[r2SCAN with HSE06 band edges] bixbyite yttrium oxide, S_O, chemical potentials referenced to the elemental phases (remark: not checked against measurements): defect formation energy with EF halfway between the VBM and CBM = 3.92 eV, favoured charge state with the Fermi energy at the middle of the band gap = 0.00 e
[binary-encounter-Bethe (BEB) theory on Hartree-Fock orbitals with an ωB97M-V threshold] gaseous SeO2(OH)2, name: dihydroxodioxoselenium (remark: not checked against measurements): total ionization cross section at an incident electron energy of 200 eV = 7.31 Å², total ionization cross section at an incident electron energy of 500 eV = 4.64 Å², total ionization cross section at an incident electron energy of 1000 eV = 2.90 Å²
[RPBE] Σ5 (210)[001] symmetric tilt grain boundary in fcc Cu, tension ⊥ GB, T = 0 K, fixed lateral cell, 30-site bicrystal, min. width 3.6 Å, GB–GB distance 12 Å, E_cut 520 eV, ε vs. clean bicrystal length, tension > 0 (remark: not fully relaxed): normal stress σ at a strain of 18.75% = 10.4 GPa, normal stress σ at a strain of 19.5% = 9.7 GPa, normal stress σ at a strain of 21% = 10.0 GPa
[harmonic transition-state theory on rev-vdW-DF2] CoSi(100) surface reaction SiH3N(C(CH3)(NCH(CH3)2))(CH(CH3)2) → iPr-amd + SiH3 (Co/Si termination, all species adsorbed), iPr-amd: N,N'-diisopropylacetamidinate (remark: this method missed its lab check on barriers; a lower path, on which other bonds change too, may exist; it probably has a faster way to split): log10 of the forward rate constant in s⁻¹ at 200 °C = -4.6, log10 of the forward rate constant in s⁻¹ at 300 °C = -1.6, log10 of the forward rate constant in s⁻¹ at 400 °C = 0.5, lg(k_rev/s⁻¹) at 300 °C, site-normalised, unit coverages = -6.5, log10 of the reaction probability per gas-surface collision at 300 °C = -0.3
[PBEsol] Ga4Pt13Y6 (Im-3m), r²SCAN geometry: product of bulk resistivity and electron mean free path, ρ₀λ, for constant mean free path = 30.8 ×10⁻¹⁶ Ω m²
[ωB97M-V//r2SCAN+rVV10] bulk solid ZnO (P63mc), etch reaction ZnO(s) + 2 CH3COOH(g) → Zn(CH3COO)2(g) + H2O(g) (remark: only r2SCAN+rVV10 has a lab check's verdict): net reaction energy per atom removed = 0.83 eV
[HSE06 at r2SCAN's lattice] 4H-SiC (P63mc), Al on Si's site next to interstitial O, 4H polytype, charge -1, Cs symmetry: oxygen–carbon bond distance in the defect center = 1.403 Å
[r2SCAN+rVV10] H-terminated Si(001)-(2×1) apart from the reaction site, with one Ga atom in the nearest equivalent top-layer site not bonded to the reaction site, reaction Cl* + H* → HCl(g) (recombinative desorption) at the two atoms of one dimer (Si-Cl and Si-H), no H bonded to Ga, surface unit cell of 2.36 nm² (remark: the saddle may be that of another motion): d(Cl–H) at the TS (bond formed) = 1.28 Å, d(Si–H) at the TS (bond cleaved) = 4.03 Å, d(Si–Cl) at the TS (bond cleaved) = 3.15 Å, lower bound on the size of the imaginary frequency along the reaction coordinate at the TS = 106 cm-1
[HISS] chlorine substituting for oxygen in amorphous indium gallium zinc oxide (In:Ga:Zn = 1:4:1), oxygen site, original nearest neighbors: Ga 1.82 Å, Zn 1.96 Å, In 2.08 Å (remark: a learned potential made the glass; not checked against measurements; one site in one model): reaction energy for filling the oxygen vacancy with ½Cl2 (charge state 0 → +1, Fermi level at the CBM, negative if favorable) = -1.02 eV, reaction energy for filling the oxygen vacancy with ½Cl2 (charge state +2 → +1, Fermi level at the CBM, negative if favorable) = -3.46 eV
[ωB97M-V/SMD//B3LYP-D4] the intermediate in the aqueous cleavage of the Si-F bond of Si(OSiH3)3-F (a cluster model of fluorinated SiO2) by NH3, 3 further explicit waters, etchant at 1 mol/L, associative path; at this point: adduct: Wiberg bond order between the central Si and the leaving F = 0.48, IAO partial charge of the central Si = 1.89 e, partial charge on the leaving fluorine from intrinsic atomic orbital analysis = -0.61 e, Si–N Wiberg index for the newly created bond = 0.46
[B3LYP-D4/C-PCM with 12 explicit outer waters] [Mn(C6H4N3)(H2O)5]⁺ dissolved in water, octahedral, sextet, ligand bound by 1 ring N; ligand, in any protonation state: benzotriazole: average distance between Mn and the coordinating ring N of the ligand = 2.237 Å, mean Mn–O(water) bond distance = 2.244 Å, nHB donated to outer-shell waters = 8, count of accepted hydrogen bonds from outer-sphere water = 7
[PBE0-D3(BJ)/SMD//B3LYP-D4] OH⁻-induced rupture of the Si–C bond of Si(OH)3-CH2CH2SiH3 (a molecular model of SiC or SiCO) in aqueous media, associative pathway, 3 additional explicit waters, etchant concentration 1 mol/L (remark: this method missed its lab check): effective activation Gibbs energy at 25 °C (maximum rise above the lowest preceding minimum, reactants included) = 146.5 kJ/mol, decadic logarithm of the Eyring–Polanyi rate per bond in s⁻¹ at 25 °C with etchant at 1 mol dm⁻³ = -12.9
[r2SCAN] Σ7 (111) twist grain boundary in rock-salt MgO: shortest Mg-Mg distance = 2.66 Å, min. Mg–O distance, d_min = 1.83 Å, shortest O-O distance = 2.70 Å
[r2SCAN+rVV10] 2×2 adatom structure of clean Si(111), reaction Ge2H6(g) → GeH3* + GeH3* (dissociative adsorption; GeH3 goes to the Si rest atom and GeH3 to the Si adatom) at an adatom and the nearest rest atom (bare Si and bare Si), periodic surface cell, 1.54 nm²: TS bond distance Ge-Si, shorter of the two bonds formed in the reaction = 2.89 Å, TS bond distance Ge-Si, longer of the two bonds formed in the reaction = 2.95 Å, TS bond length of the Ge–Ge bond that is cleaved = 2.59 Å, lower bound on the size of the imaginary frequency along the reaction coordinate at the TS = 154 cm-1
[r2SCAN] the (33-64) twin boundary in WC-type TaN (remark: not checked against measurements; a lower structure may exist): W_sep (to plain, relaxed crystal faces) = 3.40 J/m²
[LAK on r2SCAN geometries] low-density non-crystalline InGaZnO4 (mass density 5.24 g/cm³), Ga atom (neighbours O at 1.82, 1.82 and 1.83 Å; H at 1.63 Å; nearest metal Zn at 2.66 Å; 1.63 Å from the defect) at interstitial H (charge -1; as H on metal; nearest metals Ga at 1.6 Å, Zn at 1.7 Å, In at 3.3 Å, Ga at 3.4 Å and In at 3.4 Å) (remark: such values missed their lab check; a learned potential made the glass; usually not the lowest form at this charge; the sign means little, as η is near 1): C_Q (e²qQ/h) of ⁷¹Ga = -7.9 MHz, EFG asymmetry parameter η = 0.92